First-principles data

Mg3 S5 Se1 Zn3 (space group P1); HSE06; theoretical density: 3.226 g/cm3; avg. NN distance rNN: 2.384 Å; cell parameter a: 6.856 Å; cell length b: 6.871 Å; cell length c: 7.525 Å; average bond length from Zn to its 4 closest atoms: 2.380 Å
C2 Fe5 V1 (space group P2₁); SevenNet-0 (machine-learned potential); S-wave velocity of the polycrystalline material: 2.146 km s⁻¹; Debye characteristic temperature from elastic data: 339.6 K
Co1 Ga2 (space group P4/mmm); BEEF-vdW; ΔHf: -0.23 eV/atom
Cu2 Fe2 La3 Si4 (space group Immm); PBEsol; density of states within about 0.4 eV of the Fermi energy: 0.719 states/eV per atom
Bi1 C2 Ge1 Ti4 (space group P-6m2), Ti_Bi⁰, 32-atom cell; revTPSS; density of states within about 0.4 eV of the Fermi energy: 0.606 states/eV per atom
Hf5Co2Pt (space group Fmmm), Cu substituting for Co, 1 in 8; r²SCAN; energy of substitution: 0.36 eV
Ag8 In3 Sr3 (space group C2/m), V_Ag⁰ (6-fold site), 28-atom cell, from the pure elements; PBEsol; defect formation energy: 0.54 eV
Co1 Nb2, (101) slab, about 10 Å thick, with Ni for the outermost Co; PBEsol; density of states within about 0.2 eV of the Fermi energy: 1.204 states/eV per atom
As1 Sb3 Se6 (space group P2₁/m); r²SCAN+D3(BJ); average volume per atom: 27.9 Å³ per atom
(101)-oriented Ir2 V1 surface (space group I4₁/amd), 7.4 Å film; vdW-DF2; work function φ: 5.00 eV
PdNi3 (space group C2/m), (010) surface, 5.2 Å film; LDA; density of states within about 0.2 eV of the Fermi energy: 1.984 states/eV per atom; degree of spin polarisation around EF: -85.38 %; largest local magnetic moment (spin contribution): 0.827 μB
As3 Au1 Ni4 Y2 (space group P-4m2), V_Ni⁰ (site 2 of 3), 30-atom cell; r²SCAN; average outward movement of the atoms coordinating the defect site: -0.007 Å; maximum host-atom displacement Δr_max: 0.059 Å
(010)-oriented Cl2 Cs1 surface (space group C2/m), 11.8 Å film; PBEsol; avg. NN distance rNN: 2.686 Å; geometric slab thickness excluding atomic radii: 9.187 Å; minimum interatomic distance: 2.135 Å
Ti2SiAs3 (space group P-4m2), neutral As vacancy (8-fold site), 48-atom cell, from the pure elements; OFR2 (remark: doubtful: it includes the strain energy of another functional's geometry); defect formation energy: 1.48 eV
(100)-oriented Ag2 Au4 Pd5 surface (space group P-1), 4.8 Å film; HSEsol; calculated band gap: 0.00 eV
A15 V3Au (space group Pm-3n), Rh substituting for V, 1 in 24; PBEsol; density of states within about 0.4 eV of the Fermi energy: 1.313 states/eV per atom
La3GaO (space group C2/m); r²SCAN+D3(BJ)-ATM; density of states within about 0.2 eV of the Fermi energy: 0.772 states/eV per atom
(010)-oriented B1 Mn1 Si1 surface (space group P2₁/m), 7.1 Å film; PBEsol; net magnetization: 0.16 μ_B/atom
Ge2 Si1 Ti3 (space group P6₃/mmc), V_Si⁰, 36-atom cell; r²SCAN; average outward movement of the atoms coordinating the defect site: 0.063 Å; maximum host-atom displacement Δr_max: 0.087 Å
Ag2 Sb1 Sc1 (space group P4/mmm), Ta_Sc, 1 in 8; r²SCAN; cell parameter a: 4.099 Å; cell length c: 4.760 Å; average distance from the dopant site to its 12 nearest neighbors: 3.030 Å; change in cell volume per atom: -1.321 %
Ti3Bi (space group C2); MVS; density of states within about 0.4 eV of the Fermi energy: 0.907 states/eV per atom
Al4 S1 Se1 Si2 (space group I-4); PBEsol; me*: 0.38 m_e
Cd4 Te5 Zn1 (space group I-4); Stillinger-Weber (force field); VRH shear modulus G: 20.21 GPa; modulus of elasticity (Hill average): 52.70 GPa; C11: 68.88 GPa; C12: 31.32 GPa; C13: 34.01 GPa; C33: 65.70 GPa
TiAgF6 (space group P-1), neutral O interstitial, 32-atom cell; WC; calculated widest band gap in the vicinity of the Fermi level: 2.212 eV; calculated ε(lowest unoccupied) − ε(highest occupied): 0.000 eV
Al2 Cu1 Pt1 (space group Fm-3m); optB88-vdW; density of states within about 0.4 eV of the Fermi energy: 0.218 states/eV per atom
GdCuO2 (space group R-3m), (11-20) surface, 5.4 Å film; r²SCAN; largest local magnetic moment (spin contribution): 6.914 μB
(010)-oriented O4 Si1 Sr2 surface (space group Fddd), 5.1 Å film; vdW-DF-cx (remark: doubtful: it includes the strain energy of another functional's geometry); γ_surf: 0.91 J/m²
(100)-oriented Hg3 S1 Se2 surface (space group Cmc2₁), 6.4 Å film; Stillinger-Weber (force field); γ_surf: 0.54 J/m²
RuPt2CuAl2 (space group P-4m2), neutral Cu-on-Pt antisite, 24-atom cell; vdW-DF2; density of states within about 0.4 eV of the Fermi energy: 0.673 states/eV per atom
Ba2GeNAs (space group P21/m); PET-MAD-S 1.6 (machine-learned potential) (remark: without LO-TO splitting); ω_max(Γ): 648 cm-1
(100)-oriented Co1 Fe1 Si2 Sr1 surface (space group I-4m2), 9.9 Å film; PBEsol; γ_surf: 1.85 J/m²
Ba4Mg4Al3Ga (space group I4mm); PBEsol; ΔHf: -0.19 eV/atom